[r2SCAN+rVV10] P21/c La2Si2O7(001) on Im-3m Fe(100) (remark: carriers leaked into the film; an idealized interface; this method failed its lab check): clamped-ion inverse interface capacitance = 0.3 m²/F, EOT increase with ions held fixed = 0.1 Å
[r2SCAN+rVV10] P21/c ZrO2(11-1) on Im-3m Ta(100) (remark: an idealized interface; this method failed its lab check): clamped-ion inverse interface capacitance = -3.4 m²/F, EOT increase with ions held fixed = -1.2 Å
[r2SCAN+rVV10] P63mc AlN(10-10) on Im-3m Mo(110) (remark: an idealized interface; this method failed its lab check): clamped-ion inverse interface capacitance = -1.5 m²/F, EOT increase with ions held fixed = -0.5 Å
[r2SCAN+rVV10] P4/nmm LaOF(001) on Fm-3m Au(100) (remark: an idealized interface; this method failed its lab check): clamped-ion inverse interface capacitance = 1.7 m²/F, EOT increase with ions held fixed = 0.6 Å
[r2SCAN+rVV10] Fd-3m MgAl2O4(100) on Fm-3m Pd(100) (remark: an idealized interface; this method failed its lab check): clamped-ion inverse interface capacitance = 1.6 m²/F, EOT increase with ions held fixed = 0.5 Å
[r2SCAN+rVV10] LaOF (100) on a FeCo (110) substrate (remark: an idealized interface; this method failed its lab check): clamped-ion inverse interface capacitance = -0.4 m²/F, EOT increase with ions held fixed = -0.1 Å
[r2SCAN+rVV10] Mg(OH)2 (0001) on a TiN (100) substrate (remark: an idealized interface; this method failed its lab check): clamped-ion inverse interface capacitance = 3.0 m²/F, EOT increase with ions held fixed = 1.0 Å
[r2SCAN+rVV10] Ca(OH)2 (0001) on a 1L-InSe substrate (remark: an idealized interface; this method failed its lab check): clamped-ion inverse interface capacitance = 9.2 m²/F, EOT increase with ions held fixed = 3.2 Å
[r2SCAN+rVV10] CaZrO3 (010) on a MoN (10-10) substrate (remark: an idealized interface; this method failed its lab check): clamped-ion inverse interface capacitance = -0.4 m²/F, EOT increase with ions held fixed = -0.1 Å
[r2SCAN+rVV10] PbZrO3 (001) (distorted by relaxation) on a Mo2N (001) substrate (remark: carriers leaked into the film; an idealized interface; this method failed its lab check): clamped-ion inverse interface capacitance = -0.7 m²/F, EOT increase with ions held fixed = -0.2 Å
[r2SCAN+rVV10] LaOBr (001) on a Nb (110) substrate (remark: an idealized interface; this method failed its lab check): clamped-ion inverse interface capacitance = -3.2 m²/F, EOT increase with ions held fixed = -1.1 Å
[r2SCAN+rVV10] MgO (100) on a Nb (100) substrate (remark: an idealized interface; this method failed its lab check): clamped-ion inverse interface capacitance = -0.4 m²/F, EOT increase with ions held fixed = -0.1 Å
[r2SCAN+rVV10] ferroelectric orthorhombic HfO2 (110) on a Fe (110) substrate (remark: an idealized interface; this method failed its lab check): clamped-ion inverse interface capacitance = -0.7 m²/F, EOT increase with ions held fixed = -0.2 Å
[r2SCAN+rVV10] SrF2 (110) on a 1L-WSe2 substrate (remark: an idealized interface; this method failed its lab check): clamped-ion inverse interface capacitance = 9.7 m²/F, EOT increase with ions held fixed = 3.3 Å
[r2SCAN+rVV10] monoclinic Al2O3 (100) on a Rh (110) substrate (remark: an idealized interface; this method failed its lab check): clamped-ion inverse interface capacitance = 0.2 m²/F, EOT increase with ions held fixed = 0.1 Å
[r2SCAN+rVV10] Pnma CaZrO3(100) on P42/mnm IrO2(100) (remark: an idealized interface; this method failed its lab check): clamped-ion inverse interface capacitance = 0.9 m²/F, EOT increase with ions held fixed = 0.3 Å
[r2SCAN+rVV10] ferroelectric orthorhombic HfO2 (110) on a RuAl (110) substrate (remark: an idealized interface; this method failed its lab check): clamped-ion inverse interface capacitance = -0.4 m²/F, EOT increase with ions held fixed = -0.1 Å
[r2SCAN+rVV10] Pnma YF3(010) on I4/mmm WSi2(101) (remark: an idealized interface; this method failed its lab check): clamped-ion inverse interface capacitance = 8.0 m²/F, EOT increase with ions held fixed = 2.8 Å
[r2SCAN+rVV10] ferroelectric orthorhombic HfO2 (210) on a Pt (111) substrate (remark: an idealized interface; this method failed its lab check): clamped-ion inverse interface capacitance = 0.9 m²/F, EOT increase with ions held fixed = 0.3 Å
[r2SCAN+rVV10] Ca(OH)2 (0001) on a RuO2 (100) substrate (remark: an idealized interface; this method failed its lab check): clamped-ion inverse interface capacitance = -2.0 m²/F, EOT increase with ions held fixed = -0.7 Å
[r2SCAN+rVV10] P63mc AlN(11-20) on Fm-3m Pt(111) (remark: an idealized interface; this method failed its lab check): clamped-ion inverse interface capacitance = -1.4 m²/F, EOT increase with ions held fixed = -0.5 Å
[r2SCAN+rVV10] trigonal La2O3 (0001) on a Ni (111) substrate (remark: an idealized interface; this method failed its lab check): clamped-ion inverse interface capacitance = -1.8 m²/F, EOT increase with ions held fixed = -0.6 Å
[r2SCAN+rVV10] monoclinic ZrO2 (110) on an Ir (100) substrate (remark: an idealized interface; this method failed its lab check): clamped-ion inverse interface capacitance = -0.8 m²/F, EOT increase with ions held fixed = -0.3 Å
[r2SCAN+rVV10] AlN (10-10) on a Ru (10-10) substrate (remark: an idealized interface; this method failed its lab check): clamped-ion inverse interface capacitance = -2.1 m²/F, EOT increase with ions held fixed = -0.7 Å
[r2SCAN+rVV10] P-3m1 La2O3(0001) on Fm-3m Ir(110) (remark: an idealized interface; this method failed its lab check): clamped-ion inverse interface capacitance = -0.7 m²/F, EOT increase with ions held fixed = -0.3 Å
[r2SCAN+rVV10] epitaxial BaTiO3 on Si(001), with 6 added O atoms (remark: carriers leaked into the film; an idealized interface; not checked against measurements): clamped-ion inverse interface capacitance = 14.7 m²/F, EOT increase with ions held fixed = 5.1 Å
[r2SCAN+rVV10] AlN (10-10) on a Cu (100) substrate (remark: an idealized interface; this method failed its lab check): clamped-ion inverse interface capacitance = -1.7 m²/F, EOT increase with ions held fixed = -0.6 Å
[r2SCAN+rVV10] Mg(OH)2 (0001) on a hexagonal Co (0001) substrate (remark: an idealized interface; this method failed its lab check): clamped-ion inverse interface capacitance = 0.7 m²/F, EOT increase with ions held fixed = 0.2 Å
[r2SCAN+rVV10] t-ZrO2 (101) on a Pd (111) substrate (remark: an idealized interface; this method failed its lab check): clamped-ion inverse interface capacitance = -0.1 m²/F, EOT increase with ions held fixed = 0.0 Å
[r2SCAN+rVV10] BeO (10-10) on a Pd (100) substrate (remark: an idealized interface; this method failed its lab check): clamped-ion inverse interface capacitance = -0.7 m²/F, EOT increase with ions held fixed = -0.2 Å
[r2SCAN+rVV10] HfSiO4 (110) on a WC (10-11) substrate (remark: an idealized interface; this method failed its lab check): clamped-ion inverse interface capacitance = -0.5 m²/F, EOT increase with ions held fixed = -0.2 Å
[r2SCAN+rVV10] P4/nmm LaOF(101) on Im-3m Mo(110) (remark: an idealized interface; this method failed its lab check): clamped-ion inverse interface capacitance = -1.9 m²/F, EOT increase with ions held fixed = -0.7 Å